Simulation summary

1. Ga13N2 (space group R-3m): PET-OMat-S (machine-learned potential) c44 23.32 GPa, ω_max(Γ) of the simulation cell 597.8 cm^-1, VRH Poisson's ratio 0.267, longitudinal wave velocity of the polycrystalline aggregate 4.289 km/s, transverse sound velocity v_t of the polycrystalline aggregate 2.419 km/s, Debye characteristic temperature from elastic data 292.8 K